Calculated properties

alpha-quartz O2Si (space group P3_221), Ir_i center, charge +1, spin 1, about C2 symmetry, nucleus: Si with 4 O at 1.59 to 1.67 Å, 2.87 Å from the atom with the most spin, mean of 2 alike by HSE06 hybrid DFT (remark: the isotropic part lacks core polarization) -> ²⁹Si HFC Axx (principal value of smallest magnitude) 0.54 MHz, ²⁹Si A-tensor principal component of second-largest magnitude 1.91 MHz, silicon-29 hyperfine interaction along the principal axis of strongest coupling 2.02 MHz
isolated Ir⁰–Hg⁰ atom pair, lowest electronic state found, head-on collision, by centre-of-mass energy by scalar-relativistic PBE0 (remark: not checked against measurements) -> r_min(E = 300 eV) 1.033 Å, r_min(E = 1000 eV) 0.788 Å, r_min(E = 3000 eV) 0.594 Å
AlN(0001), with NH2 on three in four of the top Al atoms and NH3 on the rest, carrying the product of N-H* + RuO4 → N-RuO3(OH)*, reaction RuO3(OH)* + H2 → (RuO3(OH)·H2)* (with its H-H bond parted), 1.00 nm² cell, gas at 10 Pa by transition-state theory on optB88-vdW//r2SCAN+rVV10 (remark: not checked against measurements; a higher saddle may lie on the way; a structure isn't fully relaxed; the polar slab has an unscreened field; the reference surface relaxed to a lower form; the surface rearranged as it relaxed) -> common logarithm of the net per-site reaction rate in s⁻¹ at 150 °C, competition from other reactions ignored -4.3, common logarithm of the net per-site reaction rate in s⁻¹ at 250 °C, competition from other reactions ignored -3.0, common logarithm of the net per-site reaction rate in s⁻¹ at 350 °C, competition from other reactions ignored -2.1, common logarithm of the net per-site reaction rate in s⁻¹ at 450 °C, competition from other reactions ignored -1.5
unmodified cobalt (0001), ordered monolayer of the phosphonic acid C2H7O3P (R-PO(OH)2 → RPO3H* + ½ H2, R = ethyl), 4.76 molecules per nm², 1 per cell by BEEF-vdW on rev-vdW-DF2 geometries (remark: not checked against measurements) -> average reaction energy per adsorbate (uncoated surface and gas as reference, negative = favourable) -1.27 eV, Φ_bare 5.14 eV
hexagonal La2O3 (space group P-3m1), Sb_La center by r2SCAN meta-GGA -> Bader charge on Sb for defect charge state q = +2 2.97 e, Bader charge on Sb for defect charge state q = 0 1.89 e
F-covered Rh(111) (4.0 F atoms per nm² on the terrace), etch step *RhF + *F → RhF2(g) (the Rh is an adatom, and takes F from the terrace), 0.99 nm² cell by rev-vdW-DF2//r2SCAN+rVV10 (remark: not checked against measurements; its electronic state is in doubt; r2SCAN+rVV10's magnetism here may be an artefact; the open-shell product is less sure; the saddle may be that of another motion) -> overall barrier height with desorption, max(Ej − Ei) for state j after state i 3.20 eV
unsupported (011) nanosheet comprising 8 cationic layers of m-Hf0.5Zr0.5O2 (P21/c), Hf and Zr in alternate planes, at -3% biaxial strain, bare by r2SCAN+rVV10 (remark: not checked against measurements) -> eff. coordination no., cation layer 1 from the higher-vacuum-level side 5.1, eff. coordination no., cation layer 2 from the higher-vacuum-level side 6.1, eff. coordination no., cation layer 3 from the higher-vacuum-level side 6.7, eff. coordination no., cation layer 4 from the higher-vacuum-level side 6.7, eff. coordination no., cation layer 5 from the higher-vacuum-level side 6.7, eff. coordination no., cation layer 6 from the higher-vacuum-level side 6.7
wurtzite-type AlN with calcium substituted on 16.7% and hafnium on 16.7% of the cation sites, (0001) film at +1% biaxial strain, one quasi-random Al32Ca8Hf8N48 cell by DFT (PBEsol) (remark: the same calculation in r2SCAN+rVV10 missed its lab check) -> electronic dielectric constant in the basal plane 5.43, electronic dielectric constant along [0001] 5.67
CuAu-ordered AlAs2Ga (space group P-4m2), Ag_Ga center, an ordered alloy by DD-RSH-CAM (remark: less sure for a partly filled d or f shell) -> acceptor ionization energy (1-/0) 0.52 eV, trap depth Ec − Et (1-/0) 1.52 eV, trap level Et − Ev (2-/1-) 0.87 eV, trap depth Ec − Et (2-/1-) 1.17 eV
O vacancy in the vicinity of the a-InGaZnO4/a-SiO2 interface (model no. 2), 2.3 Å into the amorphous InGaZnO4 from interface 1, total charge 0, reaction: the O vacancy + H2 → 2 H on its cations by r2SCAN meta-GGA (remark: one path at one site in one model; not checked against measurements) -> forward activation energy 0.86 eV, activation energy for the reverse reaction, Ea,r 1.63 eV, reaction energy ΔEr (EFS − EIS) -0.77 eV
amorphous In-Ga-Zn oxide (In:Ga:Zn = 3:1:2), In atom (bonded to 5 O at 2.07 to 2.32 Å), defect-free, quenched sample 3 by r2SCAN with semicore states (remark: such values missed their lab check, which had only other elements; a learned potential made the glass) -> quadrupole coupling constant C_Q of ¹¹⁵In -254 MHz
bare Mo(110) slab, bis(ethylbenzene)molybdenum adsorbed on a full inhibitor layer of (dimethylamino)trimethylsilane (bound by SiMe3(NMe2) → SiC5H14N* + ½ H2; 2.0 per nm²), 1.54 nm² cell by transition-state theory on r2SCAN+rVV10 (remark: not checked against measurements; a structure isn't fully relaxed; with estimated vibrations) -> Arrhenius Ea for molecular desorption at 250 °C 0.64 eV, log10 A (s⁻¹), molecular desorption, 250 °C 18.4, log10 of the molecular desorption rate constant in s⁻¹ at 150 °C 10.8, log10 of the molecular desorption rate constant in s⁻¹ at 250 °C 12.3
bare W(110) slab, MoF6 adsorbed on a full inhibitor layer of acetic acid (bound by AcOH → C2H3O2* + ½ H2; 7.4 per nm²), 1.48 nm² cell by rev-vdW-DF2//r2SCAN+rVV10 (remark: not checked against measurements; the adsorbed precursor is ionized, so this holds only at about one per cell) -> molecular ΔE_ads (negative for binding) -1.46 eV
amorphous Si3N4 film surface with NH2 and NH site densities of 4.3 and 4.3 nm⁻², respectively, dimethylbis(methylcyclopentadienyl)hafnium adsorbed on a full inhibitor layer of acetic acid (bound by AcOH + NH2* → C2H3O2* + NH3; 4.3 per nm²), 1.16 nm² cell by r2SCAN+rVV10 (remark: not checked against measurements; one patch of a glass that a learned potential made; the slab has a lower form) -> molecular ΔE_ads (negative for binding) -0.93 eV
reaction of SiBr4 with HI to form SiBr3I and HBr in the gas phase by ωB97X-D3(BJ) -> bond length r(Si–Br) (reactant 1, reacting bond) 2.18 Å, Mayer bond order of the reacting Si-Br bond in the first reactant 1.26, q_Hirshfeld(Si) in the first reactant 0.25 e, internuclear distance of the reacting H–I bond in the second reactant 1.61 Å, MBO of the reacting H–I bond in reactant 2 0.99
monoclinic HfO2 (space group P21/c), interstitial Mo, net spin 2 μB at charge +4 and 1 μB at charge +3 by HISS (remark: the spin is unsure; an unsure charge correction) -> mass-weighted lattice relaxation ΔQ between the +4 and +3 charge states 1.98 amu^½ Å, ΔR_max between charge states +4 and +3 0.08 Å
process NH2OH + Ge(OH)2(SiH3)2 → Ge(OH)2(ONH2)(SiH3) + SiH4 in the aqueous phase, undissociated molecules at 1 mol/L in pure water, no explicit solvent by PBE0-D3(BJ)/SMD//B3LYP-D4 (remark: checked against only a few measurements) -> free energy of reaction ΔGr (T = 25 °C) -18.3 kJ mol⁻¹
O-deficient, Gd-doped monoclinic ZrO2 (P21/c), 6.25% of cation sites holding Gd and 1.56% of O sites empty for charge neutrality, stress-free, one quasi-random Zr30Gd2O63 cell by r2SCAN meta-GGA -> one third of the trace of the static dielectric tensor at fixed strain 19.9, lowest principal static dielectric constant at constant strain 16.9, second-largest principal static permittivity at constant strain 20.5, largest principal static dielectric constant at fixed strain 22.2
a (110) superlattice of perovskite SrTiO3 and BaZrO3, 2 and 2 cation planes in turn, stress-free, space group P2, pseudocubic axes a ≤ b, single domain at 0 K and fixed strain by r2SCAN+rVV10 with PBEsol's Born charges and ε∞ (remark: this method missed its lab check; the cell is polar, so this may be a frozen ferroelectric's response; its symmetry isn't settled; omits the quantum motion that keeps real SrTiO3 non-polar) -> minimum principal static relative permittivity 32.1, intermediate principal value of the static permittivity tensor 59.8, largest principal zero-frequency dielectric constant 88.4
bare TiN(100), reaction [C2H6N]* + Ru(chd)(CO)3 → [C2H6N]Ru(chd)(CO)2* + CO (Ru(chd)(CO)3 = tricarbonyl(1,3-cyclohexadiene)ruthenium) at a full inhibitor layer of bis(dimethylamino)dimethylsilane (bound by SiMe2(NMe2)2 → SiC4H12N* + C2H6N*; 1.1 per nm²), less one molecule per cell,, 1.78 nm² cell by r2SCAN+rVV10 (remark: not checked against measurements; from a constrained structure, not a true saddle) -> ETS − E(separated reactants) 1.00 eV, activation barrier relative to the adsorbed state 2.12 eV
AsIn (space group F-43m), Sb_In at the (110) APB, after sliding sideways from the ideal structure, charge 0 by HSE06 on r2SCAN geometries (remark: not checked against measurements; the reference site may not be converged) -> E_seg at the site nearest the fault plane, negative for binding -0.346 eV
wurtzite-type AlN with magnesium substituted on 16.7% and tantalum on 8.33% of the cation sites, (0001) film at -1% biaxial strain, one quasi-random Al36Mg8Ta4N48 cell, single domain by r2SCAN+rVV10 (remark: this method missed its lab check) -> substrate-clamped piezoelectric constant d33,f in the out-of-plane direction 5.02 pm/V
Σ9 (221)[1-10] symmetric tilt grain boundary in rock-salt TaC by r2SCAN meta-GGA (remark: not checked against measurements) -> reversible work of separation into plain, relaxed crystal faces 4.95 J m-2, energy per unit area to cleave the defect-free crystal along the boundary planes 7.34 J m-2
elementary step SiF2I* → SiF2* + I* over the silicon-terminated (021) facet of C49-phase TiSi2 (axis convention a < c < b) by r2SCAN+rVV10//rev-vdW-DF2 (remark: not checked against measurements; a pose with a barely broken bond is lower) -> energy change of the surface reaction, each species adsorbed on its own -0.82 eV
*CH3C(CH3)NCH → *CH3C(CH3)NC + *H on the Ni/Si-terminated NiSi(111) facet by RPBE//rev-vdW-DF2 -> activation energy from the adsorbed reactant 1.61 eV
Ti vacancy in a stack of monoclinic HfO2(010) between TiN(001) electrodes with 3.7 more O per nm², 4.2 Å inside the electrode from interface 1, at a site bonded to 6 N, 9.4×10¹³ per cm² by LAK (remark: one site in one model; not checked against measurements) -> formation energy at the electrode's Fermi level (against hcp Ti) 2.25 eV
amorphous InGaZnO4 (cooled at 270 K/ps), O atom (bonded to 3 In and 1 Zn; 2.43 Å from the defect) at an O vacancy holding two H (charge 0; as two H on metals; the missing O was bonded to 1 In, 1 Ga and 2 Zn; nearest metals Ga at 1.9 Å, Zn at 2.1 Å, Zn at 3.1 Å, In at 3.3 Å and In at 3.4 Å) by r2SCAN meta-GGA (remark: not checked against measurements; a learned potential made the glass; includes a lasting rearrangement of the glass; with the core hole its sign may differ) -> initial-state O 1s core-level binding energy shift relative to the O average in the defect-free film 0.04 eV, initial-state ΔBE(O 1s) vs. the same atom without the defect -0.17 eV
initially clean (100) surface of NiO after 5.8 O per nm² have each been replaced by 2 Cl, 1.38 nm² cell by r2SCAN+rVV10 (remark: a rebuilt layer, which a real surface needn't reach) -> ⟨q_Bader⟩ before modification, surface Ni sites taking up 1 added Cl 1.24 e, mean net atomic charge (Bader) after modification, surface Ni with 1 added Cl neighbours 1.23 e, pre-modification average Ni–O back-bond distance (bonds that remain unbroken) at surface Ni sites that bind 1 added Cl 2.071 Å, average backbond length to O after the modification for surface Ni bound to 1 of the added Cl (intact backbonds only) 2.057 Å
wurtzite-type AlN with lithium substituted on 2.08% and silicon on 4.17% of the cation sites, stress-free, one quasi-random Al45Si2LiN48 cell, single domain by DFT-LDA (remark: not checked against measurements) -> piezoelectric stress constant e33 1.67 C/m2, piezoelectric stress constant e31 -0.66 C/m2, piezoelectric stress constant e15 -0.36 C/m2, e31,f -1.17 C/m2
bare CoSi2(111), ending in a Si-Co-Si trilayer, surface Co atom (bonded to 7 Si, and to C of the adsorbate; 0.6 Å below the adsorbate-free surface's top heavy atom) beside intact adsorbed COS, coverage 0.91 per nm² by PBEsol ΔSCF on r2SCAN+rVV10 geometries (remark: its lab check passed, but had no case like this; its calibration, in a metal, may not carry over; at best metastable, as a reacted form is lower) -> Fermi-referenced Co 2p3/2 XPS binding energy calibrated to a single measured peak 778.91 eV
gas-phase reaction Te(NMe2) → Te + NMe2 by a collision-limit estimate on r2SCAN-D4//PBE0-D3(BJ) (remark: not checked against measurements; spin-orbit coupling is treated only roughly) -> maximum possible log10 k∞ at 200 °C, k∞ in s⁻¹ -2.9, maximum possible log10 k∞ at 300 °C, k∞ in s⁻¹ 0.5, maximum possible log10 k∞ at 400 °C, k∞ in s⁻¹ 2.9
copper cluster (n = 2) on a monolayer MoTe2 support, lowest form found, unreacted with the surface by rev-vdW-DF2 (remark: the same calculation in r2SCAN+rVV10 missed its lab check) -> Eb/n relative to isolated adatoms (positive = attractive) 0.40 eV, adatom detachment energy (one atom, final state an isolated adatom) 0.81 eV, energy per atom relative to the bulk metal 1.84 eV, cohesive energy per atom of the adsorbed cluster, including its bonding to the surface, vs. free atoms (positive = bound) 1.76 eV